Relaxed structures from a DFT study of Te on P's site at the P core of the Lomer edge dislocation in GaP (F-43m)

They can include metastable forms and reference structures, such as a clean host or a free molecule. Learned potentials proposed many of the starting structures, and made any amorphous part.

The defect in the dipole's cell (Ga280P279Te, charge +1), relaxed in r2SCAN:
560
Lattice="19.1433 -19.3605 -1.9294 19.1434 19.3605 1.9258 0 0 15.4207" pbc="T T T"
Ga 19.182 -17.298 -0.002
P 17.381 -15.859 -0.002
P 21.19 -15.92 -0.002
Ga 19.655 -11.769 -0.002
Ga 23.488 -11.81 -0.003
Ga 15.909 -11.663 -0.002
Ga 12.145 -11.501 -0.001
P 25.487 -10.464 -0.004
P 21.591 -10.39 -0.003
P 10.206 -10.253 -0.001
P 14.076 -10.258 -0.002
P 17.821 -10.334 -0.002
Ga 8.297 -6.413 -0.001
Ga 12.118 -6.412 -0.001
Ga 15.866 -6.31 -0.002
Ga 19.581 -6.224 -0.003
Ga 23.428 -6.22 -0.005
Ga 27.335 -6.167 -0.02
Ga 31.32 -6.145 0.007
P 10.207 -5.158 -0.001
P 6.462 -5.023 -0.001
P 13.952 -5.023 -0.001
P 17.651 -4.84 -0.002
P 21.456 -4.83 -0.003
P 25.331 -4.781 -0.006
P 33.368 -4.797 -0.027
P 29.306 -4.696 -0.033
Ga 8.999 -1.189 -0.002
Ga 11.419 -1.19 -0.001
Ga 5.334 -0.791 -0.001
Ga 15.086 -0.791 -0.002
Ga 1.487 -0.714 -0.003
Ga 18.937 -0.715 -0.003
Ga 22.816 -0.671 -0.007
Ga 35.907 -0.669 -0.023
Ga 26.757 -0.569 -0.023
P 18.805 -18.644 1.928
Ga 21.399 -14.553 1.926
Ga 17.59 -14.496 1.928
P 23.406 -13.205 1.925
P 19.548 -13.136 1.926
P 15.841 -12.987 1.927
Ga 10.206 -8.961 1.926
Ga 14.066 -8.965 1.926
Ga 17.819 -8.995 1.926
Ga 21.589 -9.002 1.925
Ga 25.469 -9.039 1.925
P 8.273 -7.703 1.926
P 12.14 -7.703 1.926
P 15.944 -7.624 1.926
P 19.685 -7.591 1.925
P 23.521 -7.619 1.925
P 27.403 -7.577 1.925
Ga 10.208 -3.88 1.926
Ga 6.584 -3.717 1.927
Ga 13.834 -3.716 1.926
Ga 17.453 -3.484 1.925
Ga 21.256 -3.458 1.925
Ga 33.7 -3.506 1.924
Ga 25.142 -3.393 1.925
Ga 29.004 -3.398 1.924
P 8.454 -2.426 1.926
P 11.963 -2.427 1.927
P 4.929 -2.127 1.927
P 15.49 -2.127 1.926
P 19.269 -2.064 1.926
P 23.107 -2.032 1.925
P 35.617 -2.022 1.924
P 27.047 -1.926 1.925
Te 31.495 -1.93 1.925
Ga 7.863 1.831 1.927
Ga 12.556 1.83 1.926
Ga 3.893 2.012 1.927
Ga 16.527 2.011 1.926
Ga 20.386 2.057 1.925
Ga 24.172 2.12 1.925
Ga 34.542 2.152 1.925
Ga 27.706 2.571 1.924
Ga 31.01 2.599 1.924
P 10.207 2.983 1.927
P 5.993 3.329 1.927
P 14.425 3.329 1.926
P 18.373 3.438 1.926
P 22.192 3.489 1.926
P 25.762 3.765 1.925
P 32.95 3.788 1.924
P 29.347 4.127 1.925
Ga 8.264 7.409 1.926
Ga 12.146 7.409 1.926
Ga 16.069 7.549 1.925
Ga 19.907 7.583 1.926
Ga 23.652 7.688 1.925
Ga 27.41 7.858 1.925
P 10.205 8.877 1.925
P 14.067 8.899 1.925
P 17.969 8.966 1.925
P 21.74 9.021 1.925
P 25.479 9.101 1.925
Ga 23.692 13.049 1.925
Ga 16.135 13.123 1.912
Ga 19.978 13.133 1.925
P 18.101 14.53 1.924
P 21.907 14.52 1.925
Ga 31.32 -6.145 3.843
Ga 19.182 -17.297 3.859
P 17.386 -15.852 3.861
P 21.192 -15.919 3.854
Ga 19.656 -11.769 3.854
Ga 23.488 -11.81 3.853
Ga 15.909 -11.663 3.855
Ga 12.145 -11.5 3.855
P 25.487 -10.464 3.854
P 21.591 -10.389 3.853
P 10.205 -10.252 3.854
P 14.076 -10.258 3.854
P 17.821 -10.334 3.854
Ga 8.297 -6.413 3.854
Ga 12.118 -6.412 3.854
Ga 15.866 -6.309 3.854
Ga 19.581 -6.224 3.854
Ga 23.428 -6.22 3.855
Ga 27.336 -6.166 3.87
P 10.207 -5.158 3.854
P 6.462 -5.023 3.854
P 13.952 -5.023 3.854
P 17.651 -4.84 3.853
P 21.456 -4.829 3.853
P 25.331 -4.781 3.856
P 33.368 -4.797 3.875
P 29.306 -4.695 3.881
Ga 8.999 -1.189 3.854
Ga 11.419 -1.19 3.855
Ga 5.334 -0.791 3.856
Ga 15.086 -0.791 3.854
Ga 1.487 -0.714 3.859
Ga 18.937 -0.715 3.854
Ga 22.816 -0.671 3.857
Ga 35.907 -0.669 3.872
Ga 26.758 -0.569 3.873
P 7.43 0.516 3.855
P 12.988 0.515 3.854
P 3.529 0.667 3.856
P 16.891 0.666 3.854
P 20.763 0.712 3.854
P 24.647 0.784 3.855
P 34.107 0.823 3.876
P 28.232 1.289 3.858
P 30.473 1.345 3.867
Ga 10.207 4.447 3.854
Ga 6.152 4.711 3.855
Ga 14.264 4.711 3.854
Ga 18.163 4.804 3.854
Ga 21.976 4.85 3.853
Ga 25.66 5.091 3.852
Ga 33.047 5.108 3.857
Ga 29.349 5.376 3.854
P 8.247 5.967 3.854
P 12.167 5.966 3.854
P 16.153 6.156 3.854
P 20.017 6.217 3.853
P 23.723 6.363 3.852
P 27.414 6.575 3.852
P 31.283 6.576 3.853
Ga 10.196 10.313 3.854
Ga 14.082 10.323 3.854
Ga 17.969 10.353 3.854
Ga 21.74 10.36 3.853
Ga 25.491 10.394 3.852
P 16.035 11.739 3.854
P 23.612 11.735 3.853
P 12.138 11.783 3.854
P 19.872 11.766 3.853
Ga 18.323 15.898 3.854
Ga 22.112 15.874 3.853
P 20.298 17.299 3.853
Ga 32 -0.417 4.067
P 18.797 -18.645 5.783
Ga 21.4 -14.552 5.782
Ga 17.593 -14.492 5.788
P 23.407 -13.204 5.781
P 19.55 -13.133 5.783
P 15.841 -12.987 5.783
Ga 10.206 -8.96 5.781
Ga 14.066 -8.963 5.781
Ga 17.82 -8.994 5.781
Ga 21.591 -9.001 5.781
Ga 25.47 -9.04 5.786
P 8.272 -7.703 5.782
P 12.14 -7.702 5.781
P 15.945 -7.624 5.781
P 19.686 -7.59 5.781
P 23.523 -7.619 5.783
P 27.403 -7.584 5.794
Ga 10.208 -3.88 5.782
Ga 6.581 -3.717 5.782
Ga 13.836 -3.716 5.782
Ga 17.459 -3.484 5.781
Ga 21.274 -3.455 5.781
Ga 25.201 -3.381 5.783
Ga 33.506 -3.367 5.79
Ga 29.309 -3.218 5.787
P 8.452 -2.427 5.782
P 11.963 -2.428 5.782
P 4.923 -2.128 5.783
P 15.493 -2.128 5.781
P 19.278 -2.065 5.781
P 23.134 -2.034 5.782
P 35.575 -2.033 5.787
P 27.132 -1.929 5.787
P 31.564 -1.928 5.82
Ga 7.863 1.831 5.783
Ga 12.556 1.83 5.782
Ga 3.893 2.013 5.784
Ga 16.527 2.011 5.782
Ga 20.385 2.058 5.782
Ga 24.169 2.121 5.784
Ga 34.556 2.154 5.81
Ga 27.699 2.577 5.786
Ga 30.999 2.616 5.803
P 10.208 2.983 5.782
P 5.993 3.329 5.783
P 14.425 3.329 5.782
P 18.372 3.439 5.782
P 22.19 3.49 5.782
P 25.756 3.77 5.781
P 32.953 3.786 5.785
P 29.337 4.138 5.788
Ga 8.264 7.409 5.783
Ga 12.146 7.409 5.782
Ga 16.069 7.549 5.782
Ga 19.906 7.584 5.781
Ga 23.652 7.689 5.78
Ga 27.41 7.858 5.78
P 10.205 8.877 5.783
P 14.067 8.899 5.783
P 17.969 8.966 5.782
P 21.74 9.021 5.78
P 25.479 9.101 5.78
Ga 23.692 13.049 5.78
Ga 16.135 13.123 5.795
Ga 19.978 13.132 5.782
P 18.1 14.529 5.783
P 21.907 14.52 5.781
Ga 19.178 -17.296 7.709
P 17.375 -15.861 7.708
P 21.189 -15.92 7.708
Ga 19.658 -11.766 7.709
Ga 23.489 -11.81 7.71
Ga 15.91 -11.66 7.709
Ga 12.145 -11.497 7.709
P 25.488 -10.465 7.712
P 21.594 -10.388 7.709
P 10.205 -10.25 7.709
P 14.077 -10.255 7.709
P 17.822 -10.332 7.709
Ga 8.296 -6.413 7.71
Ga 12.118 -6.412 7.709
Ga 15.869 -6.309 7.709
Ga 19.587 -6.222 7.708
Ga 23.44 -6.214 7.709
Ga 27.368 -6.13 7.71
Ga 31.325 -6.126 7.707
P 10.207 -5.159 7.709
P 6.461 -5.023 7.71
P 13.954 -5.023 7.709
P 17.654 -4.84 7.709
P 21.464 -4.829 7.708
P 25.347 -4.775 7.709
P 33.353 -4.773 7.708
P 29.347 -4.655 7.708
Ga 8.998 -1.189 7.709
Ga 11.419 -1.19 7.71
Ga 5.331 -0.791 7.71
Ga 15.087 -0.791 7.709
Ga 1.479 -0.714 7.712
Ga 18.94 -0.716 7.709
Ga 22.823 -0.67 7.71
Ga 35.886 -0.662 7.714
Ga 26.772 -0.569 7.715
Ga 31.933 -0.562 7.735
P 7.428 0.515 7.71
P 12.988 0.515 7.709
P 3.525 0.666 7.711
P 16.893 0.665 7.708
P 20.766 0.711 7.709
P 24.651 0.784 7.709
P 34.059 0.793 7.713
P 28.233 1.293 7.71
P 30.475 1.301 7.709
Ga 10.208 4.447 7.71
Ga 6.152 4.712 7.71
Ga 14.264 4.711 7.709
Ga 18.162 4.805 7.709
Ga 21.975 4.851 7.709
Ga 25.658 5.094 7.709
Ga 33.046 5.108 7.713
Ga 29.345 5.383 7.715
P 8.248 5.967 7.71
P 12.167 5.967 7.71
P 16.152 6.156 7.71
P 20.016 6.217 7.709
P 23.72 6.365 7.708
P 27.411 6.58 7.711
P 31.282 6.579 7.709
Ga 10.204 10.318 7.71
Ga 14.076 10.328 7.709
Ga 17.971 10.35 7.713
Ga 21.739 10.36 7.708
Ga 25.49 10.395 7.707
P 16.037 11.732 7.72
P 23.611 11.736 7.708
P 12.139 11.797 7.709
P 19.872 11.766 7.71
Ga 18.291 15.903 7.713
Ga 22.103 15.876 7.709
P 20.283 17.296 7.71
P 18.797 -18.645 9.634
Ga 21.399 -14.553 9.635
Ga 17.593 -14.493 9.629
P 23.406 -13.206 9.635
P 19.55 -13.134 9.634
P 15.841 -12.987 9.634
Ga 10.206 -8.96 9.637
Ga 14.067 -8.963 9.637
Ga 17.822 -8.993 9.636
Ga 21.594 -8.999 9.636
Ga 25.478 -9.03 9.635
P 8.272 -7.703 9.638
P 12.14 -7.702 9.637
P 15.946 -7.623 9.637
P 19.688 -7.59 9.636
P 23.527 -7.616 9.635
P 27.415 -7.566 9.635
Ga 10.208 -3.88 9.637
Ga 6.58 -3.716 9.637
Ga 13.836 -3.715 9.637
Ga 17.461 -3.483 9.636
Ga 21.278 -3.454 9.636
Ga 25.213 -3.374 9.635
Ga 33.488 -3.371 9.635
Ga 29.341 -3.219 9.635
P 8.452 -2.427 9.637
P 11.963 -2.428 9.637
P 4.922 -2.128 9.638
P 15.494 -2.128 9.636
P 19.281 -2.066 9.636
P 23.138 -2.034 9.636
P 35.565 -2.032 9.635
P 27.145 -1.929 9.635
P 31.553 -1.93 9.635
Ga 7.862 1.83 9.637
Ga 12.556 1.829 9.637
Ga 3.891 2.012 9.638
Ga 16.528 2.011 9.636
Ga 20.386 2.057 9.636
Ga 24.171 2.12 9.636
Ga 34.538 2.134 9.634
Ga 27.701 2.578 9.635
Ga 31.003 2.587 9.635
P 10.208 2.982 9.637
P 5.992 3.329 9.637
P 14.425 3.328 9.637
P 18.373 3.438 9.636
P 22.191 3.49 9.636
P 25.757 3.77 9.635
P 32.948 3.778 9.635
P 29.349 4.126 9.635
Ga 8.267 7.411 9.638
Ga 12.147 7.411 9.637
Ga 16.067 7.551 9.637
Ga 19.906 7.583 9.637
Ga 23.65 7.69 9.636
Ga 27.407 7.864 9.635
P 10.207 8.879 9.638
P 14.066 8.901 9.638
P 17.969 8.965 9.639
P 21.738 9.021 9.636
P 25.476 9.105 9.636
Ga 23.69 13.05 9.636
Ga 16.118 13.147 9.639
Ga 19.974 13.134 9.637
P 18.096 14.53 9.638
P 21.904 14.52 9.636
Ga 31.932 -0.562 11.535
Ga 19.182 -17.297 11.559
P 17.386 -15.852 11.556
P 21.191 -15.92 11.562
Ga 19.656 -11.769 11.562
Ga 23.488 -11.811 11.561
Ga 15.909 -11.663 11.562
Ga 12.145 -11.5 11.563
P 25.487 -10.465 11.559
P 21.592 -10.39 11.562
P 10.205 -10.252 11.564
P 14.077 -10.258 11.564
P 17.821 -10.334 11.563
Ga 8.296 -6.413 11.565
Ga 12.118 -6.412 11.564
Ga 15.869 -6.309 11.564
Ga 19.587 -6.222 11.563
Ga 23.44 -6.214 11.562
Ga 27.369 -6.13 11.561
Ga 31.325 -6.126 11.563
P 10.207 -5.158 11.565
P 6.461 -5.023 11.565
P 13.954 -5.023 11.564
P 17.654 -4.84 11.564
P 21.464 -4.829 11.563
P 25.347 -4.775 11.561
P 33.353 -4.773 11.561
P 29.348 -4.655 11.562
Ga 8.998 -1.189 11.564
Ga 11.419 -1.19 11.565
Ga 5.331 -0.791 11.565
Ga 15.087 -0.791 11.564
Ga 1.479 -0.713 11.564
Ga 18.94 -0.716 11.563
Ga 22.823 -0.67 11.561
Ga 35.886 -0.662 11.555
Ga 26.772 -0.569 11.556
P 7.428 0.515 11.565
P 12.988 0.515 11.564
P 3.525 0.666 11.565
P 16.893 0.665 11.563
P 20.766 0.711 11.563
P 24.651 0.784 11.562
P 34.059 0.793 11.556
P 28.233 1.293 11.56
P 30.475 1.301 11.56
Ga 10.208 4.447 11.564
Ga 6.153 4.712 11.565
Ga 14.264 4.711 11.564
Ga 18.162 4.805 11.564
Ga 21.975 4.85 11.563
Ga 25.658 5.094 11.562
Ga 33.046 5.108 11.557
Ga 29.345 5.383 11.555
P 8.249 5.967 11.565
P 12.167 5.967 11.564
P 16.152 6.156 11.564
P 20.016 6.216 11.564
P 23.721 6.364 11.563
P 27.411 6.579 11.56
P 31.282 6.579 11.561
Ga 10.206 10.324 11.565
Ga 14.076 10.333 11.564
Ga 17.966 10.357 11.564
Ga 21.739 10.361 11.564
Ga 25.49 10.395 11.564
P 16.032 11.744 11.564
P 23.611 11.736 11.564
P 12.141 11.799 11.564
P 19.871 11.766 11.564
Ga 18.283 15.907 11.564
Ga 22.1 15.876 11.564
P 20.28 17.296 11.564
P 31.564 -1.927 13.45
P 18.805 -18.644 13.489
Ga 21.399 -14.553 13.49
Ga 17.59 -14.496 13.489
P 23.406 -13.205 13.49
P 19.548 -13.136 13.49
P 15.841 -12.987 13.491
Ga 10.207 -8.961 13.492
Ga 14.066 -8.964 13.491
Ga 17.82 -8.995 13.491
Ga 21.59 -9.002 13.489
Ga 25.469 -9.04 13.485
P 8.273 -7.703 13.492
P 12.14 -7.703 13.492
P 15.945 -7.624 13.491
P 19.686 -7.591 13.49
P 23.522 -7.619 13.488
P 27.403 -7.583 13.476
Ga 10.208 -3.879 13.492
Ga 6.581 -3.716 13.492
Ga 13.836 -3.716 13.492
Ga 17.459 -3.484 13.491
Ga 21.274 -3.455 13.49
Ga 25.201 -3.38 13.487
Ga 33.505 -3.367 13.479
Ga 29.31 -3.217 13.483
P 8.452 -2.426 13.492
P 11.963 -2.427 13.492
P 4.923 -2.128 13.493
P 15.493 -2.128 13.491
P 19.279 -2.065 13.491
P 23.134 -2.034 13.489
P 35.575 -2.032 13.482
P 27.132 -1.929 13.484
Ga 7.863 1.831 13.492
Ga 12.556 1.83 13.491
Ga 3.893 2.012 13.492
Ga 16.527 2.011 13.491
Ga 20.385 2.058 13.49
Ga 24.169 2.121 13.487
Ga 34.555 2.154 13.459
Ga 27.699 2.577 13.484
Ga 30.999 2.615 13.467
P 10.208 2.983 13.492
P 5.993 3.329 13.492
P 14.424 3.329 13.492
P 18.372 3.438 13.491
P 22.19 3.49 13.491
P 25.756 3.769 13.49
P 32.953 3.786 13.484
P 29.336 4.138 13.482
Ga 8.267 7.41 13.492
Ga 12.147 7.411 13.491
Ga 16.067 7.551 13.491
Ga 19.907 7.583 13.49
Ga 23.652 7.688 13.491
Ga 27.41 7.858 13.49
P 10.207 8.879 13.491
P 14.066 8.901 13.491
P 17.97 8.964 13.489
P 21.74 9.021 13.491
P 25.479 9.101 13.491
Ga 16.118 13.147 13.489
Ga 19.974 13.135 13.491
Ga 23.69 13.05 13.491
P 18.096 14.53 13.49
P 21.904 14.52 13.491
Ga 32 -0.417 15.204
P 7.43 0.516 15.42
P 12.988 0.515 15.419
P 3.529 0.667 15.42
P 16.891 0.666 15.418
P 20.763 0.712 15.418
P 24.647 0.785 15.416
P 34.108 0.824 15.393
P 28.233 1.288 15.412
P 30.472 1.346 15.403
Ga 10.208 4.447 15.419
Ga 6.152 4.711 15.419
Ga 14.264 4.711 15.419
Ga 18.162 4.804 15.419
Ga 21.976 4.85 15.418
Ga 25.66 5.091 15.418
Ga 33.047 5.108 15.412
Ga 29.349 5.376 15.416
P 8.248 5.967 15.419
P 12.167 5.967 15.419
P 16.153 6.156 15.419
P 20.017 6.217 15.419
P 23.723 6.362 15.419
P 27.415 6.575 15.418
P 31.283 6.576 15.417
Ga 10.203 10.318 15.419
Ga 14.076 10.328 15.419
Ga 17.971 10.35 15.415
Ga 21.74 10.36 15.418
Ga 25.491 10.394 15.418
P 16.037 11.732 15.409
P 23.612 11.735 15.418
P 12.139 11.797 15.419
P 19.873 11.766 15.418
Ga 18.291 15.903 15.415
Ga 22.103 15.876 15.418
P 20.283 17.297 15.418
